With DFT (PBEsol), we obtain for thortveitite-type Sc$_2$Si$_2$O$_7$ (+2% equibiaxial strain in (001)) a theoretical smallest direct gap of 4.409 eV.

With DFT-LDA, we obtain for Sn$_8$SSe$_5$Te$_2$ (Pm) (constrained to the Ge$_8$SSe$_5$Te$_2$ lattice) a theoretical VBM–CBM gap of 0.00 eV.

With rSCAN, we obtain for Ba2N (R-3m) a density of electronic states g(E) within roughly 0.2 eV on either side of the Fermi level of 0.550 states/eV per atom and a mean Fermi speed of 3.009 10⁵ m/s.

With PBE+D3(BJ), we obtain for Nb2S3Se (P3m1) (-2% biaxial strain in the (0001) plane) an a-axis lattice constant of 3.264 Å, a c-axis lattice parameter of 12.15 Å, a theoretical density of 5.345 g cm⁻³, an avg. NN distance r$_{NN}$ of 2.471 Å, a shortest Nb–neighbor distance in the first coordination shell of 2.436 Å and a maximum first-shell Nb–neighbour separation r$_{max}$ of 2.584 Å.

With DFT (PBE), we obtain for L10 NiAu (remark: doubtful) a mean Fermi speed of 2.602 10⁵ m/s.

With AM05, we obtain for Hg$_4$SSe$_3$ (P3m1) (-1.2% equibiaxial strain in (0001)) an atomic volume of 27.5 Å^3/atom.

With DFT (PBEsol), we obtain for ZnCdMgO$_3$ (P3m1) a theoretical density of 6.481 g cm⁻³, an avg. NN distance r$_{NN}$ of 2.166 Å, an a-axis lattice constant of 3.099 Å, a c-axis lattice parameter of 7.704 Å and an average O-site bond length (6 nearest neighbors) of 2.206 Å.

With DFT (PBEsol), we obtain for Zn$_2$SSe (P$\bar{4}$m2) an atomic volume of 20.8 Å^3/atom.

Calculations on KAuO2 (Cmcm) (-1% uniaxial strain along [001]) with DFT (PBE) yield a theoretical VBM–CBM gap of 1.48 eV.

With rev-vdW-DF2, we obtain for SnZnO$_3$ (R3m) (+2.4% equibiaxial strain in (0001)) (remark: doubtful) a shortest O–neighbor distance in the first coordination shell of 2.031 Å.

With PBE+U, we obtain for BaGdAuAl3 (Fddd) a net magnetic moment μ of 0.00 μB per atom.

With RPBE+U, we obtain for CrCaCl$_5$ (C2/c) (spin-polarized, FM) a net magnetic moment μ of 0.43 μB per atom.